Relaxed structures from a DFT study of the aqueous cleavage of the Si-O bond of Si(OH)F2-OSiH3 (a cluster model of SiO2) by OH⁻; 4 further explicit waters

They can include metastable forms and fragments. Learned potentials proposed many of the starting structures.

The reactants' complex (2 F, 13 H, 7 O and 2 Si atoms, charge -1, singlet), relaxed in B3LYP-D4 in a continuum of water:
24
pbc="F F F"
O 0.932 0.207 -0.248
Si 1.498 1.46 -0.996
F 2.269 1.087 -2.366
F 2.649 2.233 -0.167
O 0.411 2.594 -1.4
Si -1.198 2.964 -1.337
O 0.213 -3.375 1.896
O -0.932 -1.326 -1.447
O 2.294 -1.776 0.899
O -0.729 0.588 1.836
O -1.986 -1.795 1.098
H -1.641 -0.956 1.482
H -1.505 3.627 -0.049
H -2.005 1.727 -1.469
H -1.491 3.884 -2.459
H -0.589 -2.868 1.638
H -1.502 -0.716 -1.938
H -0.231 -0.744 -1.044
H 2.776 -2.237 0.197
H 1.821 -1.027 0.438
H 0.959 -2.836 1.547
H -0.075 0.472 1.095
H -0.203 0.525 2.647
H -1.734 -1.712 0.149

The products' complex (2 F, 13 H, 7 O and 2 Si atoms, charge -1, singlet), relaxed in B3LYP-D4 in a continuum of water:
24
pbc="F F F"
O -2.307 2.082 -0.42
Si -2.32 0.616 -1.12
F -3.881 0.315 -1.434
F -1.732 0.804 -2.623
O 0.876 -0.884 -0.645
Si 1.426 -1.656 -1.999
O -1.611 -0.563 -0.364
O 1.685 1.689 0.003
O -1.1 -0.315 2.3
O -0.53 2.295 1.549
O 1.514 -1.362 2.004
H -1.649 2.221 0.325
H 2.9 -1.752 -1.879
H 1.077 -0.896 -3.226
H 0.846 -3.019 -2.107
H -1.365 -0.453 1.354
H 2.512 1.62 0.503
H 1.458 0.761 -0.24
H -0.712 1.417 1.966
H -0.205 -0.716 2.345
H 0.31 2.146 1.051
H -0.152 -0.762 -0.538
H 1.584 -2.315 2.163
H 1.376 -1.275 1.032

An intermediate (2 F, 13 H, 7 O and 2 Si atoms, charge -1, singlet), relaxed in B3LYP-D4 in a continuum of water:
24
pbc="F F F"
O 1.206 -1.196 -0.654
Si 1.376 0.45 -0.9
F 1.859 0.699 0.736
F 0.905 0.226 -2.538
O 0.019 1.418 -0.631
Si -1.156 1.932 -1.674
O 2.797 1.144 -1.453
O -1.029 1.261 1.938
O -1.48 -1.492 1.843
O -1.394 -2.062 -0.899
O 1.154 -2.274 1.898
H 1.333 -1.504 0.273
H -0.592 2.735 -2.785
H -2.066 2.792 -0.879
H -1.94 0.799 -2.223
H 3.378 1.432 -0.734
H -0.542 1.366 1.088
H -0.376 1.458 2.626
H -1.575 -1.673 0.88
H -1.369 -0.514 1.902
H -0.453 -1.762 -0.931
H -1.873 -1.439 -1.466
H 0.202 -2.013 1.992
H 1.619 -1.783 2.592

An intermediate (2 F, 13 H, 7 O and 2 Si atoms, charge -1, singlet), relaxed in B3LYP-D4 in a continuum of water:
24
pbc="F F F"
O 1.704 0.027 -0.175
Si 1 1.236 0.659
F 1.095 2.754 0.044
F 2.387 1.526 1.598
O 0.063 0.958 1.996
Si 0.336 0.851 3.616
O -0.628 1.136 -0.308
O 0.725 -1.166 -2.235
O -0.458 0.981 -2.909
O -2.138 -0.929 0.282
O -0.92 -2.825 -1.17
H -0.251 -2.215 -1.654
H 1.345 -0.191 3.929
H 0.785 2.151 4.173
H -0.953 0.477 4.246
H -0.577 1.174 -1.318
H 1.434 -1.532 -2.782
H 1.28 -0.436 -0.985
H 0.169 1.609 -3.297
H 0.067 0.103 -2.77
H -1.213 0.349 -0.067
H -2.034 -1.16 1.217
H -1.728 -1.687 -0.225
H -1.49 -3.191 -1.863
